Calculated properties

When Mn3ZnS2Te2 (Pm) (+3.6% shear strain between [001] and [010]) is calculated with HSE06 hybrid DFT, the mean distance to the nearest neighbour is 2.480 Å, the shortest distance from Te to its first shell of neighbours is 2.614 Å and the longest distance from Te to its first shell of neighbours is 2.779 Å.
When 3R-CuInO2 (+1.2% [0001]/[1-100] shear strain) is calculated with HSE06 hybrid DFT, the mean distance to the nearest neighbour is 1.924 Å, the shortest distance from Cu to its first shell of neighbours is 1.838 Å and the longest distance from Cu to its first shell of neighbours is 1.838 Å.
When AgCu2AuSn2 (I4mm) (+3.6% [110]/[001] shear strain) is calculated with r2SCAN meta-GGA, the mean distance to the nearest neighbour is 2.696 Å and the shortest distance from Ag to its first shell of neighbours is 2.652 Å.
We ran r2SCAN meta-GGA on InAgSe2 (P2/m) (at the lattice parameters of YAgSe2) and found that its mean distance to the nearest neighbour is 2.641 Å and its mean distance from the In site to its 6 nearest neighbours is 2.829 Å.
We ran GGA-PBEsol on ScAu2Sb (P4/mmm) (remark: doubtful) and found that its mean distance to the nearest neighbour is 2.934 Å.
When LuAlTa2O8 (Cmmm) (at the lattice parameters of ScAlTa2O8) is calculated with HSE06 hybrid DFT, the mean distance to the nearest neighbour is 1.943 Å and the mean distance from the Lu site to its 6 nearest neighbours is 2.154 Å.
When Y2IrSi (Amm2) (+2% axial strain along [001] at fixed cross-section) is calculated with r2SCAN meta-GGA, the mean distance to the nearest neighbour is 2.728 Å, the shortest distance from Ir to its first shell of neighbours is 2.476 Å and the longest distance from Ir to its first shell of neighbours is 2.476 Å.
When RuAu3 (Cmmm) (at the lattice parameters of RuRh3) is calculated with r2SCAN meta-GGA, the mean distance to the nearest neighbour is 2.675 Å and the mean distance from the Au site to its 12 nearest neighbours is 2.683 Å.